Computed values

Ba-doped tetragonal (P42/nmc) Hf0.5Zr0.5O2 with Ba on 3.12% of cation sites and compensating vacancies on 1.56% of O sites, clamped to the polar phase's (111) plane at +3% biaxial strain, in its own lowest orientation, one quasi-random Zr16Hf15BaO63 cell / r²SCAN+rVV10 (remark: the tetragonal cell is distorted, and is tetragonal only on average) / mean Born effective charge of Ba 2.79 e / mean Born effective charge of Hf 5.23 e / mean Born effective charge of Zr 5.31 e / mean Born effective charge of O -2.64 e